Simulation summary

zinc selenite (#62), point defect P_{O} (1-fold site), 8.33% P-doped by DFT (r2SCAN) => unit-cell edge length a 6.047 angstrom, b lattice parameter 7.882 angstrom, c-axis length 5.208 angstrom, mean distance between the dopant and the closest atom 2.219 angstrom, ΔV_atom/V_atom 8.332 %
NbIrCo4 (#216), point defect Mn_{Co}, substituted fraction x = 1/16 by DFT (r2SCAN) => unit-cell edge length a 6.682 angstrom, mean dopant–neighbour distance over the 6 closest atoms 2.388 angstrom, ΔV_atom/V_atom 0.413 %
A15 Nb3Ir, point defect Na_{Nb}, substituted fraction x = 1/24 by DFT (r2SCAN) => unit-cell edge length a 5.149 angstrom, mean dopant–neighbour distance over the 14 closest atoms 3.006 angstrom, ΔV_atom/V_atom -0.066 %
Rb2NiAs2 (#63) by DFT (PBEsol) => unit-cell edge length a 6.773 angstrom, b lattice parameter 14.16 angstrom, c-axis length 5.855 angstrom, theoretical density 4.490 g/cm³, average nearest-neighbor distance 2.746 angstrom, minimum atomic pair distance r_min 2.335 angstrom
HfCrSi (#62), vanadium-for-hafnium substitution, substituted fraction x = 1/8 by DFT (r2SCAN) => unit-cell edge length a 6.658 angstrom, b lattice parameter 3.389 angstrom, c-axis length 7.797 angstrom, mean dopant–neighbour distance over the 5 closest atoms 2.586 angstrom, ΔV_atom/V_atom -2.099 %
TaNb5As2P4 (#1) by DFT (r2SCAN) => unit-cell edge length a 3.376 angstrom, b lattice parameter 3.378 angstrom, c-axis length 17.47 angstrom
Ag2Zn3Al2 (#12), point defect Ga_{Al}, substituted fraction x = 1/8 by DFT (r2SCAN) => unit-cell edge length a 8.636 angstrom, b lattice parameter 3.814 angstrom, c-axis length 6.694 angstrom, mean dopant–neighbour distance over the 12 closest atoms 2.860 angstrom, ΔV_atom/V_atom 0.171 %
wolframite-type GaTaO4 (P2/c), C substituting for O (next to 2 Ga and 1 Ta), 1 in 16 by DFT (r2SCAN) => unit-cell edge length a 4.550 angstrom, b lattice parameter 5.731 angstrom, c-axis length 5.017 angstrom, mean dopant–neighbour distance over the 3 closest atoms 1.846 angstrom, ΔV_atom/V_atom 2.784 %
Sc4Rh2PtGa (#166) by DFT (r2SCAN) => unit-cell edge length a 4.607 angstrom, c-axis length 22.72 angstrom
NbRu2Cu (#123) by DFT (r2SCAN) => unit-cell edge length a 3.935 angstrom, c-axis length 3.615 angstrom
B-niobium(V) oxide (#15), point defect Al_{Nb}, substituted fraction x = 1/8 by hybrid DFT (HSE06) => unit-cell edge length a 12.67 angstrom, b lattice parameter 4.886 angstrom, c-axis length 5.544 angstrom, mean dopant–neighbour distance over the 6 closest atoms 1.915 angstrom, ΔV_atom/V_atom -0.967 %
Ba4SbSe2Br (I4/mmm) by DFT (r2SCAN) => unit-cell edge length a 6.794 angstrom, c-axis length 13.63 angstrom
K2VCl3F (#71), point defect S_{Cl} (next to 1 V), substituted fraction x = 1/15 by hybrid DFT (HSE06) (remark: not the ground state) => unit-cell edge length a 4.120 angstrom, b lattice parameter 5.000 angstrom, c-axis length 16.17 angstrom, mean distance between the dopant and the closest atom 2.232 angstrom, ΔV_atom/V_atom -0.552 %
BaZn2InSn (#129) by DFT (r2SCAN) => unit-cell edge length a 4.700 angstrom, c-axis length 11.48 angstrom, theoretical density 6.566 g/cm³, average nearest-neighbor distance 2.918 angstrom, minimum atomic pair distance r_min 2.720 angstrom
tantalum disilicide (#153), point defect Na_{Ta}, substituted fraction x = 1/9 by DFT (r2SCAN) => unit-cell edge length a 4.778 angstrom, c-axis length 6.640 angstrom, mean dopant–neighbour distance over the 10 closest atoms 2.739 angstrom, ΔV_atom/V_atom 1.307 %
Y8IrSi15 (#187) by DFT (r2SCAN) => unit-cell edge length a 8.110 angstrom, c-axis length 8.041 angstrom
beryllium diphosphide (#15), point defect Cl_{Be} (site 2 of 2), substituted fraction x = 1/8 by DFT (PBEsol) => unit-cell edge length a 10.03 angstrom, b lattice parameter 10.05 angstrom, c-axis length 8.110 angstrom, mean dopant–neighbour distance over the 4 closest atoms 2.895 angstrom, ΔV_atom/V_atom 4.431 %
V2GaC (P63/mmc), Ni substituting for Ga, 1 in 8 by DFT (r2SCAN) => unit-cell edge length a 2.908 angstrom, c-axis length 12.78 angstrom, mean dopant–neighbour distance over the 12 closest atoms 2.790 angstrom, ΔV_atom/V_atom -0.693 %
TiGe3O8 (#47), point defect Ga_{Ge} (site 2 of 3), substituted fraction x = 1/9 by DFT (r2SCAN) => unit-cell edge length a 2.891 angstrom, b lattice parameter 6.312 angstrom, c-axis length 6.367 angstrom, mean dopant–neighbour distance over the 6 closest atoms 1.963 angstrom, ΔV_atom/V_atom 0.786 %
SrSi2-type barium disilicide, point defect Ta_{Ba}, 25% Ta-doped by DFT (r2SCAN) => unit-cell edge length a 6.466 angstrom, mean dopant–neighbour distance over the 8 closest atoms 2.767 angstrom, ΔV_atom/V_atom -12.19 %
ordered Ba0.5Ca0.5PtGa (#164) by DFT (r2SCAN) => unit-cell edge length a 4.395 angstrom, c-axis length 8.426 angstrom
ZnGa4As4S (#160), point defect Te_{As} (site 3 of 4), substituted fraction x = 1/16 by DFT (r2SCAN) => unit-cell edge length a 4.018 angstrom, c-axis length 48.77 angstrom, mean dopant–neighbour distance over the 4 closest atoms 2.675 angstrom, ΔV_atom/V_atom 2.387 %
BaSr2Cu (#160), point defect K_{Sr} (site 2 of 2), substituted fraction x = 1/14 by DFT (r2SCAN) => unit-cell edge length a 4.477 angstrom, c-axis length 32.70 angstrom, mean dopant–neighbour distance over the 3 closest atoms 3.266 angstrom, ΔV_atom/V_atom 0.691 %
Ca4IrZn (#15) by DFT (PBEsol) => unit-cell edge length a 9.100 angstrom, b lattice parameter 13.45 angstrom, c-axis length 6.218 angstrom, theoretical density 4.137 g/cm³, average nearest-neighbor distance 2.950 angstrom, lattice angle β of the conventional cell 118.2 °